Computed values

| Crystal | Space group | System | Functional | Remark | Result |
|---|---|---|---|---|---|
| CsErS2 | R-3m, #166 | (0001)-plane biaxial strain: +2.4% | r²SCAN | - | computed band gap E_g 0.00 eV |
| AuCu3Zn4 | P4/mmm, #123 | - | SG4 | - | average DOS within approximately ±0.2 eV of the Fermi level 0.251 states/eV per atom |
| KAuO | I4/mmm, #139 | - | DFT-LDA | - | directionally averaged hole effective mass (harmonic mean) 3.642 m₀ |
| MgSc2In | C2/m | - | SOGGA11 | - | average DOS within approximately ±0.4 eV of the Fermi level 0.913 states/eV per atom |
| Ti3ReNi2 | P4/mmm | -1.5% uniaxial strain along [100] | GGA-PBEsol | without LO-TO splitting | highest phonon wavenumber at q = 0 (without LO–TO splitting) 300 cm-1 |
| TaNb3Au2 | Amm2, #38 | - | GGA-PBEsol | without LO-TO splitting | highest phonon wavenumber at q = 0 (without LO–TO splitting) 246 cm-1 |
| AgYAl | P63/mmc | - | GGA-PBEsol | without LO-TO splitting | highest phonon wavenumber at q = 0 (without LO–TO splitting) 284 cm-1 |
| CoNbO3 | R-3, #148 | - | GGA-PBEsol | not the ground state | bulk elastic modulus 166 GPa |
| MgCd2HgS4 | Amm2, #38 | - | GGA-PBEsol | - | effective mass of electrons 0.11 m₀ |
| NbPd4 | I4/m | - | WC | - | computed band gap E_g 0.00 eV |
| scheelite-type CaZnF4 | - | - | HSE | doubtful: it includes the strain energy of another functional's geometry | ΔH_f -3.28 eV atom⁻¹ |
| NaICl2 | P63/mmc, #194 | - | r2SCANh+SOC | - | computed minimum direct band gap 1.971 eV |